Computed values

- TaV₂C₂ [R3̄m, #166], dilute limit of Zr doping: r2SCAN ΔH_sol(Zr on Ta site) -0.57 eV, solution energy of Zr on the Ta site at saturation 0.40 eV, Zr_Ta defect relaxation volume ΔV_rel 2.8 Å³
- SmCuSb₂ [P4/nmm, #129]: r2SCAN formation enthalpy -0.76 eV per atom
- Hf₅MnZn₄(105) surface [P4/mmm, #123], treated as non-magnetic: r2SCAN surface energy σ 2.04 J m⁻²
- Cu₃O₂ [R3̄m, #166]: r2SCAN average volume per atom 12.6 Å^3/atom
- Zn₃Sn₄VP₁₆O₄₈ [P2, #3]: r2SCAN calculated density 3.45 g/cm3, ΔE vs. competing phases 67 meV/atom, E_coh per atom 5.09 eV per atom
- LiBa₂ScO₄ [P4/mmm, #123]: r2SCAN formation enthalpy -2.92 eV per atom
- Cs2Mg3SnP4 [P-3m1]: the study of doping limits (r²SCAN, against HSE06's band edges) upper limit of the Fermi level under n-type doping, measured down from the CBM -0.41 eV, p-type pinning level E_pin − E_VBM 0.48 eV
- NaMgSb [P4/nmm, #129]: r2SCAN bulk elastic modulus 29 GPa
- tetragonal mercury monoxide(301) surface: r2SCAN (remark: perhaps lowered by a distortion) surface energy σ 0.25 J m⁻²
- Ca₄AsI₅ [C2/m, #12]: HSE06 calculated band gap 2.82 eV
- LaPd2Al2 [P4/nmm], (110) surface: r2SCAN surface energy σ 1.38 J m⁻²
- Sc₂SiAs(101) surface [Cmcm, #63]: r2SCAN work function Φ 4.04 eV
- Au₄ZnIn₂Sn₃(0001) surface [P3m1, #156], slab: large: r2SCAN meta-GGA (r2SCAN) adsorption energy for *O 0.731 eV, OOH adsorption energy (r2SCAN) 3.43 eV, r2SCAN adsorption energy of O relative to that of OOH -2.70 eV
- ε-cobalt monosilicide, dilute limit of Bi doping: r2SCAN Bi solution enthalpy 4.12 eV, solution enthalpy ΔH_sol of Bi at the solid solubility limit 4.12 eV, change in supercell volume due to one Bi atom 14.0 Å³
- LiIn₂S₃Br [R3̄m, #166]: r²SCAN+rVV10 calculated band gap 2.16 eV
- CuRuO4 [I41md]: r2SCAN calculated band gap 0.00 eV